Relaxed structures from a DFT study of a neutral Ga atom on Si's site in clean Si(001)-2×1, with its top layer of As

They can include metastable forms and reference structures, such as a clean host or a free molecule. Learned potentials proposed many of the starting structures, and made any amorphous part.

A slab (As16GaH32Si207, net moment 0.9 μB), relaxed in r2SCAN+rVV10 with the first 64 atoms held:
256
Lattice="15.3748 0 0 0 15.3748 0 0 0 32.5" pbc="T T F"
H 1.133 1.922 6
H 2.711 1.922 6
H 4.977 1.922 6
H 6.554 1.922 6
H 8.82 1.922 6
H 10.398 1.922 6
H 12.664 1.922 6
H 14.242 1.922 6
H 1.133 5.766 6
H 2.711 5.766 6
H 4.977 5.766 6
H 6.554 5.766 6
H 8.82 5.766 6
H 10.398 5.766 6
H 12.664 5.766 6
H 14.242 5.766 6
H 1.133 9.609 6
H 2.711 9.609 6
H 4.977 9.609 6
H 6.554 9.609 6
H 8.82 9.609 6
H 10.398 9.609 6
H 12.664 9.609 6
H 14.242 9.609 6
H 1.133 13.453 6
H 2.711 13.453 6
H 4.977 13.453 6
H 6.554 13.453 6
H 8.82 13.453 6
H 10.398 13.453 6
H 12.664 13.453 6
H 14.242 13.453 6
Si 0 1.922 6.968
Si 3.844 1.922 6.968
Si 7.687 1.922 6.968
Si 11.531 1.922 6.968
Si 0 5.766 6.968
Si 3.844 5.766 6.968
Si 7.687 5.766 6.968
Si 11.531 5.766 6.968
Si 0 9.609 6.968
Si 3.844 9.609 6.968
Si 7.687 9.609 6.968
Si 11.531 9.609 6.968
Si 0 13.453 6.968
Si 3.844 13.453 6.968
Si 7.687 13.453 6.968
Si 11.531 13.453 6.968
Si 0 0 8.327
Si 3.844 0 8.327
Si 7.687 0 8.327
Si 11.531 0 8.327
Si 0 3.844 8.327
Si 3.844 3.844 8.327
Si 7.687 3.844 8.327
Si 11.531 3.844 8.327
Si 0 7.687 8.327
Si 3.844 7.687 8.327
Si 7.687 7.687 8.327
Si 11.531 7.687 8.327
Si 0 11.531 8.327
Si 3.844 11.531 8.327
Si 7.687 11.531 8.327
Si 11.531 11.531 8.327
Si 1.921 0 9.681
Si 5.766 0.001 9.688
Si 9.61 0.001 9.68
Si 13.453 0.001 9.688
Si 1.921 3.844 9.681
Si 5.766 3.844 9.688
Si 9.61 3.844 9.681
Si 13.453 3.844 9.688
Si 1.922 7.687 9.681
Si 5.766 7.687 9.688
Si 9.61 7.687 9.681
Si 13.453 7.687 9.688
Si 1.922 11.53 9.68
Si 5.766 11.531 9.688
Si 9.61 11.531 9.681
Si 13.453 11.53 9.688
Si 1.922 1.921 11.036
Si 9.609 1.923 11.036
Si 1.922 5.765 11.036
Si 9.609 5.766 11.036
Si 1.922 9.608 11.036
Si 9.609 9.61 11.036
Si 1.922 13.452 11.035
Si 5.766 13.453 11.049
Si 9.609 13.454 11.035
Si 13.453 13.453 11.047
Si 5.766 1.922 11.05
Si 13.453 1.923 11.051
Si 5.766 5.766 11.051
Si 13.453 5.766 11.051
Si 5.766 9.609 11.05
Si 13.453 9.609 11.051
Si 0.008 1.923 12.403
Si 3.835 1.923 12.402
Si 7.696 1.923 12.402
Si 11.522 1.923 12.403
Si 0.008 5.765 12.403
Si 3.835 5.766 12.403
Si 7.696 5.765 12.403
Si 11.523 5.766 12.403
Si 0.009 9.608 12.403
Si 3.835 9.609 12.402
Si 7.696 9.608 12.402
Si 11.523 9.609 12.403
Si 0.006 13.453 12.399
Si 3.835 13.453 12.4
Si 7.696 13.453 12.4
Si 11.525 13.453 12.399
Si 3.831 0 13.759
Si 7.7 0 13.76
Si 11.518 0 13.759
Si 0.015 3.844 13.763
Si 3.831 3.844 13.763
Si 7.7 3.844 13.763
Si 11.516 3.846 13.763
Si 0.015 7.686 13.763
Si 3.831 7.687 13.762
Si 7.7 7.687 13.763
Si 11.516 7.687 13.763
Si 0.013 11.531 13.759
Si 3.831 11.531 13.759
Si 7.7 11.531 13.759
Si 11.518 11.533 13.759
Si 0.013 15.373 13.759
Si 1.922 -0.001 15.144
Si 5.766 0.001 15.091
Si 13.453 0.002 15.092
Si 5.766 3.846 15.094
Si 13.453 3.845 15.094
Si 5.766 7.686 15.094
Si 13.453 7.686 15.094
Si 1.922 11.534 15.144
Si 5.766 11.53 15.09
Si 9.61 11.533 15.144
Si 13.453 11.53 15.092
Si 9.61 15.372 15.144
Si 1.924 3.846 15.151
Si 9.608 3.845 15.151
Si 1.923 7.687 15.151
Si 9.608 7.685 15.151
Si 5.766 1.922 16.44
Si 13.453 1.924 16.441
Si 5.766 5.766 16.445
Si 13.453 5.766 16.444
Si 5.766 9.609 16.44
Si 13.453 9.608 16.44
Si 5.766 13.453 16.438
Si 13.453 13.453 16.436
Si 1.922 1.919 16.515
Si 9.609 1.918 16.515
Si 1.929 5.766 16.527
Si 9.602 5.765 16.527
Si 1.922 9.614 16.515
Si 9.609 9.613 16.515
Si 1.926 13.453 16.519
Si 9.605 13.453 16.519
Si 3.883 1.923 17.834
Si 7.649 1.922 17.834
Si 11.57 1.924 17.837
Si 15.336 1.925 17.837
Si 11.57 5.765 17.841
Si 15.336 5.767 17.841
Si 3.883 9.61 17.834
Si 7.649 9.608 17.834
Si 11.57 9.607 17.837
Si 15.336 9.608 17.837
Si 3.89 13.454 17.84
Si 7.641 13.452 17.84
Si 11.571 13.452 17.833
Si 15.335 13.454 17.833
Si 3.892 5.766 17.851
Si 7.64 5.765 17.851
Si 3.911 0.004 19.199
Si 7.621 0.003 19.198
Si 11.592 0 19.191
Si 15.314 -0.001 19.19
Si 3.918 3.835 19.203
Si 7.614 3.833 19.203
Si 11.589 3.845 19.2
Si 15.319 3.844 19.2
Si 3.917 7.698 19.203
Si 7.614 7.697 19.203
Si 11.588 7.688 19.2
Si 15.318 7.687 19.2
Si 3.911 11.529 19.198
Si 7.621 11.528 19.199
Si 11.592 11.532 19.191
Si 15.314 11.532 19.191
Si 1.924 0.004 20.422
Si 9.607 0.002 20.422
Si 1.932 3.854 20.433
Si 9.6 3.852 20.432
Si 1.931 7.681 20.432
Si 9.6 7.678 20.433
Si 1.925 11.53 20.422
Si 9.608 11.528 20.422
Si 5.766 -0.001 20.692
Si 5.766 3.836 20.686
Si 13.454 3.843 20.674
Si 5.766 7.696 20.686
Si 13.453 7.689 20.674
Si 5.766 11.533 20.692
Si 13.453 11.535 20.669
Si 13.454 15.371 20.669
Si 1.917 1.926 21.726
Si 9.615 1.924 21.726
Si 1.917 9.608 21.726
Si 9.614 9.606 21.726
Si 1.92 13.454 21.72
Si 9.612 13.452 21.72
Si 1.913 5.767 21.755
Si 9.619 5.765 21.755
Si 5.766 1.926 22.094
Si 13.454 1.914 22.076
Si 13.453 5.766 22.08
Si 5.766 9.606 22.095
Si 13.453 9.618 22.076
Si 5.766 13.453 22.095
Si 13.453 13.453 22.083
Ga 5.766 5.765 22.157
Si 0.163 1.916 23.242
Si 11.369 1.914 23.242
Si 0.148 5.767 23.248
Si 11.384 5.766 23.248
Si 0.162 9.618 23.242
Si 11.369 9.616 23.242
Si 0.173 13.453 23.244
Si 3.664 13.454 23.249
Si 7.867 13.453 23.249
Si 11.359 13.453 23.244
Si 3.661 1.929 23.258
Si 7.871 1.929 23.258
Si 3.642 5.77 23.298
Si 7.889 5.766 23.298
Si 3.66 9.604 23.259
Si 7.871 9.604 23.259
As 3.185 0 24.67
As 0.585 3.835 24.671
As 3.121 3.841 24.683
As 8.411 3.839 24.684
As 10.947 3.834 24.671
As 0.585 7.699 24.672
As 3.121 7.695 24.686
As 8.411 7.693 24.685
As 10.947 7.697 24.671
As 0.636 11.535 24.672
As 3.186 11.534 24.672
As 8.346 11.533 24.672
As 10.896 11.534 24.672
As 0.636 15.373 24.672
As 8.346 15.373 24.671
As 10.895 15.372 24.671

A slab (As16GaH32Si207, net moment 1 μB), relaxed in r2SCAN+rVV10 with the first 64 atoms held:
256
Lattice="15.3748 0 0 0 15.3748 0 0 0 32.5" pbc="T T F"
H 1.133 1.922 6
H 2.711 1.922 6
H 4.977 1.922 6
H 6.554 1.922 6
H 8.82 1.922 6
H 10.398 1.922 6
H 12.664 1.922 6
H 14.242 1.922 6
H 1.133 5.766 6
H 2.711 5.766 6
H 4.977 5.766 6
H 6.554 5.766 6
H 8.82 5.766 6
H 10.398 5.766 6
H 12.664 5.766 6
H 14.242 5.766 6
H 1.133 9.609 6
H 2.711 9.609 6
H 4.977 9.609 6
H 6.554 9.609 6
H 8.82 9.609 6
H 10.398 9.609 6
H 12.664 9.609 6
H 14.242 9.609 6
H 1.133 13.453 6
H 2.711 13.453 6
H 4.977 13.453 6
H 6.554 13.453 6
H 8.82 13.453 6
H 10.398 13.453 6
H 12.664 13.453 6
H 14.242 13.453 6
Si 0 1.922 6.968
Si 3.844 1.922 6.968
Si 7.687 1.922 6.968
Si 11.531 1.922 6.968
Si 0 5.766 6.968
Si 3.844 5.766 6.968
Si 7.687 5.766 6.968
Si 11.531 5.766 6.968
Si 0 9.609 6.968
Si 3.844 9.609 6.968
Si 7.687 9.609 6.968
Si 11.531 9.609 6.968
Si 0 13.453 6.968
Si 3.844 13.453 6.968
Si 7.687 13.453 6.968
Si 11.531 13.453 6.968
Si 0 0 8.327
Si 3.844 0 8.327
Si 7.687 0 8.327
Si 11.531 0 8.327
Si 0 3.844 8.327
Si 3.844 3.844 8.327
Si 7.687 3.844 8.327
Si 11.531 3.844 8.327
Si 0 7.687 8.327
Si 3.844 7.687 8.327
Si 7.687 7.687 8.327
Si 11.531 7.687 8.327
Si 0 11.531 8.327
Si 3.844 11.531 8.327
Si 7.687 11.531 8.327
Si 11.531 11.531 8.327
Si 1.921 0.001 9.68
Si 5.766 0 9.689
Si 9.61 0.001 9.68
Si 13.453 0.001 9.689
Si 1.921 3.844 9.68
Si 5.766 3.844 9.689
Si 9.609 3.844 9.68
Si 13.453 3.844 9.689
Si 1.922 7.687 9.68
Si 5.766 7.687 9.689
Si 9.609 7.687 9.68
Si 13.453 7.687 9.689
Si 1.921 11.53 9.679
Si 5.766 11.531 9.689
Si 9.61 11.531 9.68
Si 13.453 11.531 9.689
Si 1.921 1.923 11.036
Si 9.61 1.922 11.035
Si 1.921 5.765 11.035
Si 9.61 5.766 11.035
Si 1.922 9.608 11.035
Si 9.61 9.609 11.035
Si 1.92 13.452 11.031
Si 5.766 13.453 11.05
Si 9.61 13.453 11.033
Si 13.453 13.453 11.05
Si 5.766 1.922 11.051
Si 13.453 1.923 11.051
Si 5.766 5.766 11.051
Si 13.453 5.766 11.051
Si 5.766 9.609 11.051
Si 13.453 9.609 11.051
Si 0.008 1.924 12.403
Si 3.834 1.923 12.401
Si 7.698 1.923 12.402
Si 11.522 1.923 12.402
Si 0.009 5.766 12.403
Si 3.834 5.766 12.401
Si 7.698 5.766 12.402
Si 11.522 5.766 12.403
Si 0.009 9.607 12.403
Si 3.834 9.608 12.401
Si 7.698 9.608 12.402
Si 11.522 9.608 12.402
Si 0.009 13.452 12.4
Si 3.831 13.453 12.396
Si 7.699 13.453 12.4
Si 11.522 13.453 12.4
Si 0.016 0 13.759
Si 7.704 0 13.759
Si 11.518 0 13.759
Si 0.013 3.845 13.764
Si 3.83 3.845 13.761
Si 7.704 3.844 13.762
Si 11.517 3.844 13.763
Si 0.013 7.686 13.764
Si 3.83 7.687 13.761
Si 7.704 7.687 13.762
Si 11.517 7.687 13.763
Si 0.015 11.531 13.759
Si 3.827 11.533 13.755
Si 7.704 11.532 13.759
Si 11.518 11.531 13.76
Si 3.827 15.373 13.755
Si 1.923 0.001 15.149
Si 9.612 0.001 15.149
Si 13.455 -0.001 15.087
Si 5.766 3.845 15.089
Si 13.451 3.846 15.096
Si 5.766 7.687 15.089
Si 13.451 7.685 15.096
Si 1.922 11.531 15.149
Si 5.763 11.535 15.081
Si 9.612 11.53 15.149
Si 13.454 11.531 15.088
Si 5.763 15.371 15.08
Si 1.922 3.845 15.151
Si 9.611 3.845 15.153
Si 1.922 7.687 15.151
Si 9.611 7.686 15.153
Si 5.762 1.916 16.424
Si 13.457 1.92 16.435
Si 5.771 5.766 16.439
Si 13.448 5.766 16.449
Si 5.762 9.616 16.425
Si 13.455 9.61 16.437
Si 5.768 13.453 16.432
Si 13.457 13.453 16.434
Si 1.922 1.923 16.522
Si 9.612 1.922 16.523
Si 1.922 5.766 16.524
Si 9.611 5.766 16.528
Si 1.921 9.61 16.522
Si 9.612 9.609 16.524
Si 1.924 13.453 16.519
Si 9.613 13.453 16.52
Si 3.892 1.922 17.833
Si 7.635 1.916 17.824
Si 11.582 1.922 17.839
Si 15.331 1.924 17.84
Si 3.892 5.767 17.837
Si 7.646 5.766 17.844
Si 15.33 5.766 17.843
Si 3.891 9.612 17.833
Si 7.635 9.616 17.825
Si 11.579 9.607 17.842
Si 15.331 9.608 17.84
Si 3.892 13.454 17.834
Si 7.646 13.453 17.834
Si 11.581 13.452 17.835
Si 15.334 13.453 17.836
Si 11.569 5.765 17.858
Si 3.912 0 19.193
Si 7.628 0.001 19.193
Si 11.604 -0.001 19.196
Si 15.316 0 19.196
Si 3.911 3.843 19.194
Si 7.622 3.829 19.185
Si 11.594 3.837 19.21
Si 15.308 3.844 19.203
Si 3.909 7.691 19.193
Si 7.621 7.702 19.186
Si 11.59 7.691 19.215
Si 15.307 7.688 19.204
Si 3.912 11.533 19.193
Si 7.628 11.531 19.193
Si 11.603 11.532 19.196
Si 15.315 11.532 19.196
Si 1.928 0 20.422
Si 1.926 3.842 20.42
Si 9.589 3.799 20.417
Si 1.925 7.691 20.42
Si 9.584 7.732 20.423
Si 1.927 11.533 20.422
Si 9.615 11.547 20.419
Si 9.616 15.359 20.419
Si 13.462 0.001 20.684
Si 5.772 3.842 20.676
Si 13.455 3.852 20.699
Si 5.769 7.694 20.676
Si 13.455 7.68 20.7
Si 5.771 11.536 20.678
Si 13.461 11.531 20.685
Si 5.771 15.373 20.678
Si 1.931 1.922 21.725
Si 9.633 1.901 21.714
Si 1.94 5.767 21.718
Ga 9.717 5.76 21.693
Si 1.93 9.611 21.725
Si 9.629 9.632 21.719
Si 1.929 13.454 21.726
Si 9.618 13.453 21.726
Si 5.769 1.921 22.086
Si 13.467 1.922 22.095
Si 5.766 5.769 22.084
Si 13.483 5.766 22.128
Si 5.769 9.614 22.088
Si 13.465 9.611 22.097
Si 5.772 13.455 22.092
Si 13.463 13.454 22.094
Si 7.874 1.896 23.232
Si 3.677 5.768 23.247
Si 7.843 5.782 23.246
Si 7.872 9.641 23.238
Si 0.19 1.923 23.255
Si 3.678 1.919 23.251
Si 11.373 1.923 23.255
Si 0.211 5.767 23.251
Si 11.422 5.769 23.307
Si 0.189 9.611 23.255
Si 3.677 9.614 23.251
Si 11.371 9.611 23.257
Si 0.186 13.454 23.254
Si 3.675 13.454 23.252
Si 7.872 13.456 23.25
Si 11.364 13.454 23.251
As 8.372 3.849 24.597
As 8.366 7.698 24.62
As 0.657 0.001 24.682
As 3.209 0 24.68
As 10.901 -0.001 24.681
As 0.671 3.846 24.679
As 3.221 3.845 24.676
As 10.931 3.829 24.711
As 0.67 7.688 24.679
As 3.22 7.69 24.676
As 10.928 7.707 24.715
As 0.656 11.533 24.682
As 3.209 11.534 24.68
As 8.343 11.542 24.685
As 10.899 11.536 24.682
As 8.345 15.373 24.682

A slab (As16GaH32Si207, net moment 0.7 μB), relaxed in r2SCAN+rVV10 with the first 64 atoms held:
256
Lattice="15.3748 0 0 0 15.3748 0 0 0 32.5" pbc="T T F"
H 1.133 1.922 6
H 2.711 1.922 6
H 4.977 1.922 6
H 6.554 1.922 6
H 8.82 1.922 6
H 10.398 1.922 6
H 12.664 1.922 6
H 14.242 1.922 6
H 1.133 5.766 6
H 2.711 5.766 6
H 4.977 5.766 6
H 6.554 5.766 6
H 8.82 5.766 6
H 10.398 5.766 6
H 12.664 5.766 6
H 14.242 5.766 6
H 1.133 9.609 6
H 2.711 9.609 6
H 4.977 9.609 6
H 6.554 9.609 6
H 8.82 9.609 6
H 10.398 9.609 6
H 12.664 9.609 6
H 14.242 9.609 6
H 1.133 13.453 6
H 2.711 13.453 6
H 4.977 13.453 6
H 6.554 13.453 6
H 8.82 13.453 6
H 10.398 13.453 6
H 12.664 13.453 6
H 14.242 13.453 6
Si 0 1.922 6.968
Si 3.844 1.922 6.968
Si 7.687 1.922 6.968
Si 11.531 1.922 6.968
Si 0 5.766 6.968
Si 3.844 5.766 6.968
Si 7.687 5.766 6.968
Si 11.531 5.766 6.968
Si 0 9.609 6.968
Si 3.844 9.609 6.968
Si 7.687 9.609 6.968
Si 11.531 9.609 6.968
Si 0 13.453 6.968
Si 3.844 13.453 6.968
Si 7.687 13.453 6.968
Si 11.531 13.453 6.968
Si 0 0 8.327
Si 3.844 0 8.327
Si 7.687 0 8.327
Si 11.531 0 8.327
Si 0 3.844 8.327
Si 3.844 3.844 8.327
Si 7.687 3.844 8.327
Si 11.531 3.844 8.327
Si 0 7.687 8.327
Si 3.844 7.687 8.327
Si 7.687 7.687 8.327
Si 11.531 7.687 8.327
Si 0 11.531 8.327
Si 3.844 11.531 8.327
Si 7.687 11.531 8.327
Si 11.531 11.531 8.327
Si 1.922 0 9.681
Si 5.766 0 9.688
Si 9.609 0 9.681
Si 13.453 0 9.685
Si 1.922 3.843 9.681
Si 5.766 3.844 9.689
Si 9.609 3.844 9.681
Si 13.453 3.843 9.688
Si 1.922 7.687 9.681
Si 5.766 7.687 9.689
Si 9.609 7.688 9.681
Si 13.453 7.687 9.688
Si 1.922 11.531 9.681
Si 5.766 11.531 9.689
Si 9.609 11.531 9.681
Si 13.453 11.531 9.688
Si 1.923 1.921 11.036
Si 9.609 1.922 11.036
Si 13.453 1.919 11.048
Si 1.922 5.765 11.036
Si 9.609 5.766 11.036
Si 13.453 5.766 11.05
Si 1.922 9.609 11.036
Si 9.609 9.61 11.036
Si 13.453 9.609 11.05
Si 1.922 13.453 11.036
Si 9.608 13.454 11.036
Si 13.453 13.455 11.048
Si 5.766 1.921 11.051
Si 5.766 5.765 11.051
Si 5.766 9.609 11.051
Si 5.766 13.454 11.051
Si 0.007 1.919 12.4
Si 3.836 1.922 12.403
Si 7.695 1.921 12.403
Si 11.524 1.919 12.4
Si 0.008 5.765 12.402
Si 3.835 5.766 12.403
Si 7.696 5.766 12.403
Si 11.523 5.766 12.402
Si 0.008 9.609 12.402
Si 3.835 9.609 12.403
Si 7.696 9.609 12.403
Si 11.523 9.61 12.402
Si 0.007 13.456 12.4
Si 3.836 13.453 12.403
Si 7.695 13.453 12.403
Si 11.524 13.456 12.4
Si 0.015 0 13.764
Si 3.831 0 13.764
Si 7.7 0 13.764
Si 11.516 0 13.764
Si 0.012 3.84 13.757
Si 3.831 3.844 13.762
Si 7.7 3.843 13.762
Si 11.52 3.84 13.757
Si 0.015 7.687 13.761
Si 3.831 7.688 13.763
Si 7.701 7.687 13.763
Si 11.516 7.688 13.761
Si 0.011 11.534 13.757
Si 3.831 11.532 13.762
Si 7.7 11.531 13.762
Si 11.519 11.535 13.757
Si 5.766 0 15.096
Si 13.453 0 15.093
Si 1.918 3.841 15.143
Si 5.766 3.848 15.095
Si 9.614 3.839 15.142
Si 13.453 3.844 15.09
Si 1.921 7.688 15.15
Si 5.766 7.687 15.094
Si 9.61 7.687 15.15
Si 13.453 7.688 15.091
Si 1.917 11.536 15.142
Si 5.765 11.527 15.095
Si 9.613 11.534 15.143
Si 13.453 11.531 15.09
Si 1.924 0.001 15.153
Si 9.607 -0.001 15.153
Si 5.766 1.924 16.441
Si 13.453 1.923 16.439
Si 5.766 5.768 16.446
Si 13.454 5.765 16.438
Si 5.765 9.607 16.446
Si 13.452 9.61 16.438
Si 5.766 13.45 16.441
Si 13.453 13.452 16.439
Si 1.926 1.924 16.523
Si 9.606 1.923 16.522
Si 1.921 5.759 16.513
Si 9.612 5.756 16.512
Si 1.92 9.619 16.512
Si 9.61 9.616 16.513
Si 1.925 13.452 16.522
Si 9.605 13.45 16.523
Si 3.89 1.929 17.845
Si 7.641 1.927 17.845
Si 11.572 1.923 17.838
Si 15.334 1.925 17.838
Si 3.877 5.776 17.833
Si 7.656 5.773 17.831
Si 11.573 5.767 17.836
Si 15.334 5.769 17.836
Si 3.875 9.602 17.831
Si 7.655 9.599 17.833
Si 11.572 9.606 17.836
Si 15.333 9.608 17.836
Si 3.89 13.448 17.845
Si 7.641 13.446 17.845
Si 11.572 13.45 17.838
Si 15.334 13.452 17.838
Si 3.911 0.001 19.199
Si 7.62 -0.001 19.199
Si 11.593 0 19.193
Si 15.313 0 19.193
Si 11.593 3.847 19.196
Si 15.314 3.847 19.196
Si 3.915 3.857 19.201
Si 7.617 3.854 19.201
Si 3.898 7.691 19.188
Si 7.634 7.684 19.188
Si 11.6 7.687 19.2
Si 15.306 7.688 19.2
Si 3.914 11.521 19.201
Si 7.616 11.518 19.201
Si 11.592 11.528 19.196
Si 15.313 11.529 19.196
Si 1.924 0.002 20.424
Si 9.607 -0.001 20.424
Si 9.606 3.849 20.424
Si 1.927 3.852 20.424
Si 1.922 7.69 20.408
Si 9.609 7.685 20.408
Si 1.926 11.526 20.424
Si 9.605 11.523 20.424
Si 5.766 0 20.692
Si 13.453 0 20.673
Si 13.454 3.846 20.677
Si 5.766 3.853 20.704
Ga 5.766 7.688 20.7
Si 13.453 7.688 20.674
Si 5.765 11.522 20.704
Si 13.453 11.529 20.677
Si 1.92 1.927 21.722
Si 9.613 1.924 21.722
Si 1.931 5.775 21.728
Si 9.602 5.771 21.729
Si 1.929 9.604 21.729
Si 9.6 9.6 21.728
Si 9.612 13.448 21.722
Si 1.919 13.451 21.722
Si 5.767 1.922 22.095
Si 13.454 1.921 22.082
Si 5.769 5.747 22.14
Si 13.454 5.768 22.086
Si 5.763 9.628 22.14
Si 13.452 9.607 22.086
Si 5.765 13.453 22.096
Si 13.453 13.454 22.082
Si 0.17 1.923 23.244
Si 11.362 1.921 23.244
Si 0.175 5.769 23.243
Si 11.358 5.766 23.244
Si 0.173 9.609 23.243
Si 11.357 9.607 23.243
Si 0.169 13.454 23.244
Si 11.361 13.452 23.244
Si 3.664 1.928 23.253
Si 7.869 1.927 23.254
Si 3.672 5.756 23.27
Si 7.862 5.751 23.272
Si 3.669 9.625 23.272
Si 7.859 9.62 23.27
Si 3.662 13.448 23.254
Si 7.868 13.446 23.254
As 0.638 0.001 24.669
As 3.186 0.001 24.667
As 8.344 -0.001 24.667
As 10.893 -0.001 24.668
As 0.619 3.842 24.673
As 3.163 3.838 24.685
As 8.371 3.834 24.687
As 10.916 3.839 24.674
As 0.634 7.689 24.674
As 3.185 7.689 24.682
As 8.346 7.686 24.683
As 10.897 7.686 24.674
As 0.616 11.536 24.674
As 3.161 11.541 24.688
As 8.368 11.538 24.686
As 10.913 11.534 24.673
